Simulation summary

formula	symmetry	system	theory	remark	result
t-phase HfO₂ (P42/nmc) anion-doped with S on 6.25% of the anion sublattice	-	stress-free, Hf32O60S4 cell	DFT-LDA	the same calculation in r2SCAN+rVV10 missed its lab check; the tetragonal cell is distorted, and is tetragonal only on average; linear only in small fields	mean static permittivity (at fixed strain) 29.7; lowest principal static permittivity (at fixed strain) 21.1; middle principal static permittivity (at fixed strain) 32.5; highest principal static permittivity (at fixed strain) 35.6
transition state of the gas-phase protolysis MoH(NH2)Cp2 + NH3 → Mo(NH2)2Cp2 + H2	-	singlet path	ωB97X-D3(BJ)	-	Mo-H distance (breaking bond) 1.85 Å; Mo-H Mayer bond order (breaking bond) 0.44; H-N distance (breaking bond) 1.40 Å; H-N Mayer bond order (breaking bond) 0.33; Mo-N distance (forming bond) 2.10 Å; Mo-N Mayer bond order (forming bond) 0.65
alpha-cristobalite SiO₂ (101) surface carrying 4.9 × 10¹⁴ NH₂/cm²	-	band of the Si-N stretch of NH2 bonded to Si (one mode per cell) at the reacting site after the step N-H* + Hf(NEtMe)4 → N-Hf(NEtMe)3* + HNEtMe, 1.6 nm² cell	rev-vdW-DF2	not checked against measurements; one of several forms of this termination; the product may have lower forms	infrared intensity (per cell, field normal to the surface) 5.2 km/mol
alpha-alumina	-	arsenic at the oxygen position, net spin 1 μB at charge +4 and 0 μB at charge +3	DFT (r2SCAN)	it has rearranged away from the named sites; an unsure charge correction; such values missed their lab check	relaxation energy (charge +4, from the geometry of charge +3) 1.54 eV; Huang Rhys factor (charge +4, from the geometry of charge +3) 31; effective phonon energy (charge +4, along the +4/+3 configuration coordinate) 42 meV; relaxation energy (charge +3, from the geometry of charge +4) 1.59 eV; Huang Rhys factor (charge +3, from the geometry of charge +4) 27; effective phonon energy (charge +3, along the +4/+3 configuration coordinate) 52 meV
a-In–Ga–Zn–O with cation ratio In:Ga:Zn = 2:3:1	-	O atom (neighbours Zn at 2.01 Å (which has 3 O), In at 2.12 Å (5 O), In at 2.15 Å (6 O), In at 2.30 Å (6 O); 2.71 Å from the defect) at an O vacancy (charge 0; the missing O was bonded to 2 In, 1 Ga and 1 Zn; nearest metals Zn at 1.6 Å, Ga at 1.7 Å, In at 2.4 Å, In at 2.6 Å and In at 3.5 Å)	LAK ΔSCF on r²SCAN geometries	not checked against measurements; a learned potential made the glass	core-level O 1s binding-energy shift (relative to its element's mean in the defect-free film) 0.04 eV
Mn_4/WC(0001)-W (clean surface, W-terminated)	-	unreacted with the surface	DFT (PBEsol)	the same calculation in r2SCAN+rVV10 missed its lab check	energy of the heaped or upright form less the flat-lying form 1.17 eV
amorphous InGaZnO₄ with an amorphous SiO₂ overlayer	-	O atom (bonded to 2 Si at 1.60 to 1.63 Å with an angle of 158°; 4.6 Å from the defect's centre; 1.3 Å into the amorphous SiO2 from the interface) at an O vacancy with added F (charge +1; 5.7 Å into the amorphous SiO2 from the interface) in a stack	hybrid DFT (HSE06)	one small model of the interface	intrinsic-atomic-orbital (IAO) charge of O (ground state) -0.92 e
C	Fd-3m	Al on C's site next to interstitial C, charge -2, Cs symmetry, local vibrational mode: the 5th highest of 5 found about its light atoms, mostly of atoms other than the defect's C	DFT (r2SCAN)	the defect has a further local mode, which wasn't calculated	share of the mode's kinetic energy (on a C 1.39 Å from the defect's C) 0.24; share of the mode's kinetic energy (on a C 1.38 Å from the defect's C) 0.18; share of the mode's kinetic energy (on a nearby C, the highest in share of 3 such) 0.14; share of the mode's kinetic energy (on a C 1.32 Å from the defect's C) 0.10; share of the mode's kinetic energy (on a nearby C, the 2nd highest in share of 3 such) 0.07; share of the mode's kinetic energy (on the defect's C) 0.04
Si0.5Ge0.5(100)-(2×1), with one Cl on each dimer atom	-	etch step (*Si)SiCl3 → *SiCl + SiCl2(g) (SiCl2 leaving; once the site has reacted with 2 HCl), at the Si that starts bonded to Cl at 2.04, Cl at 2.04, Cl at 2.04 and Si at 2.38 Å, whose 2.04 Å bond breaks, whose 2.38 Å bond breaks, 1.22 nm² cell	HSE06-D3(BJ)//r²SCAN+rVV10	r2SCAN+rVV10 missed its lab check on barriers; includes the strain of a crowded layer; one random arrangement of the alloy	activation barrier 1.68 eV
bare AlN(101̄0) surface	-	Zn atom (in C2H5Zn; bonded to C, and to N of the surface) of the adsorbed product of the step ZnEt2 → ZnEt* + Et*, coverage 1.08 per nm²	r²SCAN on r²SCAN+rVV10 geometries	the product may have lower forms	Bader charge of Zn (ground state) 0.86 e; Bader charge of Zn (with the core hole, counting its charge) 1.38 e; adsorbate's gain of Bader electrons with the core hole (which overstates the charge transfer) 0.26
perovskite-phase KNbO₃	-	(111) film at 0% biaxial strain, space group Cm	DFT (PBEsol)	not checked against measurements; functionals give different space groups	lowest zone-center optical phonon (20-atom cell, no LO-TO splitting) 107 cm-1; highest zone-center optical phonon (20-atom cell, no LO-TO splitting) 888 cm-1
V_Si–H complex near the interface of Si₂N₂O on Si(001)	-	3.5 Å into the Si from interface 1	hybrid DFT (HSE06)	one site in one model; this method missed its lab check	isotropic Si-29 hyperfine coupling of the atom with the most spin (charge state -2) -508.0 MHz
the reaction Rh(cod)(Cp)* → Rh(cod)* + (Cp)* on Rh(211) precovered with 1.1 (Cp) per nm²	-	1.78 nm² cell, cod: 1,5-cyclooctadiene	harmonic transition-state theory on rev-vdW-DF2	this method missed its lab check on clean surfaces' barriers; may be too fast, as any rise to the separated fragments isn't counted	log10 of the reaction probability per collision from the gas (300 °C, if the layer doesn't block it) 0.0
gas-phase dissociative ionization e⁻ + CuCp(N2) → Cu(N2)⁺ + Cp + 2 e⁻	-	-	CCSD(T)//ωB97X-D3(BJ)	not checked against measurements; a large triples correction	thermochemical threshold energy at 0 K 10.49 eV
4H-SiC(0001̄) with every top-layer C atom bearing a single H	-	etch step (*Si)3CH + Cl(g) → (*Si)3C• + HCl(g) (Cl• taking H), 0.98 nm² cell	HSE06-D3(BJ)//r²SCAN+rVV10 with a ωB97M-V cluster correction	not checked against measurements; on the hexagonally stacked one of this polytype's two terraces; without the halogen atom's spin-orbit coupling	reaction energy (from the separated reactants to the separated products) -0.03 eV
polar Pca2₁ ZrO₂ containing La on 6.25% of cation sites together with compensating O-site vacancies on 1.56% of O sites	-	(001) film at -3% biaxial strain, one quasi-random Zr30La2O63 cell, lowest unconstrained path found for polarization reversal in 32 formula units	DFT (r2SCAN)	not checked against measurements; the path passes a structure below both polar states	switching barrier 23.8 meV per formula unit
single Sn adatom at a type-A step edge (square microfacet) of Ag(111)	-	-	RPBE	the same calculation in r2SCAN+rVV10 missed its lab check on barriers	hopping barrier on the upper terrace 0.045 eV; hopping barrier along the step's foot 0.274 eV; barrier for descending the step by a hop, from its upper edge 0.429 eV; Ehrlich-Schwoebel barrier by a hop (descent saddle less terrace saddle) 0.363 eV; Ehrlich-Schwoebel barrier by exchange (descent saddle less terrace saddle) -0.068 eV
CdTe	F-43m	in tension along [211], other stresses relaxed	DFT (r2SCAN)	-	stiffness of the softest long-wavelength acoustic wave (at 17.5% tensile strain) 2.0 GPa
ordered Ga₀.₈₇₅Al₀.₁₂₅As	F4̄3m, no. 216	antimony at the gallium position, an ordered alloy, on the 4a site with 4 As neighbours at a mean 2.46 Å	DFT (r2SCAN)	-	distance from the Sb atom to its nearest neighbour, As (charge 0) 2.69 Å; displacement of the Sb atom from the lattice site (charge 0) 0.49 Å
a single W adatom on two layers of pseudomorphic Pd on Ru(0001)	-	-	transition-state theory on r²SCAN+rVV10	not checked against measurements; the added element's arrangement is assumed; the prefactor is assumed, and may be tenfold off; only a scale, as the barrier is under 3 kT	rate per path of hopping in the easiest direction (250 °C) 5.6e+11 s⁻¹; rate per path of hopping in the easiest direction (400 °C) 1.4e+12 s⁻¹
the product complex of the gas-phase ligand exchange Rh(CH3)3F3 + Al(CH3)3 → Rh(CH3)4F2 + Al(CH3)2F	-	doublet	r²SCAN-D4//ωB97X-D3(BJ)	not checked against measurements; a species has a lower, rearranged form	enthalpy at 298 K relative to the separated reactants -312.7 kJ/mol
titanium aluminide	P4/mmm, no. 123	L10 structure, in compression along [100], other stresses relaxed	DFT (r2SCAN)	run without spin, though a magnetic state lies lower at the highest stress	transverse strain (along [010], at 12% compressive strain) 4.6 %; transverse strain (along [010], at 14% compressive strain) 5.5 %; transverse strain (along [010], at 16% compressive strain) 6.6 %
a-In–Ga–Zn–O with cation ratio In:Ga:Zn = 1:3:6	-	Zn atom (bonded to 4 O; 3.65 Å from the defect) at interstitial H (charge +1; as a hydroxyl; nearest metals Ga at 2.4 Å, Ga at 2.5 Å, Zn at 2.6 Å, Zn at 2.7 Å and Ga at 2.9 Å)	DFT (r2SCAN)	such values missed their lab check; a learned potential made the glass	quadrupole coupling C_Q of ⁶⁷Zn 23.9 MHz; field-gradient asymmetry η 0.55
cubic yttrium oxide	-	nitrogen–nitrogen defect pair (N_O–N_O), in its lowest form at each charge	hybrid DFT (HSE06)	depends on the cell's size; an unsure charge correction; its two charges lie on unlike sites or axes; not checked against measurements	pressure coefficient of the transition level's height above the valence band (+4/+3) -19 meV/GPa; pressure coefficient of the transition level's depth below the conduction band (+4/+3) 48 meV/GPa